Computed values

Mn replacing Ge (MnGe) in α-quartz GeO2 was studied in r²SCAN, where its local moment on the Mn atom (charge 0, in its PAW sphere) equals 2.67 μB and its local moment on the Mn atom (charge -1, in its PAW sphere) equals 3.59 μB.